First-principles data

Formula & Symmetry & Theory & Density of states within about 0.2 eV of the Fermi level [states/eV per atom] & Mean Fermi velocity [10⁵ m/s] & Spin polarisation near the Fermi level [%] & Largest spin moment on one atom [μB] \\
\hline
trigonal MnVSb$_{2}$ & P-3m1, no. 164 & GGA-PBEsol & 0.919 & 2.290 & 36.54 & 2.999 \\